DFT results

According to r2SCAN ΔSCF on r2SCAN+rVV10 geometries, a Cl atom (bonded to Ga) of gaseous gallium monochloride (GaCl) (isolated molecule) (remark: its lab check passed, but lacked some of these elements) has a binding energy E_b of the chlorine 2p3/2 level with respect to the vacuum level on a scale anchored to one measured peak of 204.97 eV, a ΔBE(Cl 2p3/2) vs. Cl bonded to H in HCl(g) of -2.42 eV, a Cl 2p3/2 initial-state shift vs. H-bound Cl in HCl(g) of -1.07 eV and a final-state component ΔE_final of the Cl 2p3/2 shift from Cl bonded to H in HCl gas of -1.35 eV. At the r2SCAN ΔSCF on r2SCAN+rVV10 geometries level, a Cl atom (bonded to 2 Zr of the surface) of reacted SiMe3Cl (split into C3H9Si (on O) and Cl (on Zr)) on clean m-ZrO2(-111) (coverage 0.75 per nm²) (remark: its lab check passed, but had no case like this; other products may be lower) shows a Cl 2p3/2 core ionization energy (relative to the vacuum level of the surface with no adsorbate, calibrated using one experimental peak) of 203.14 eV.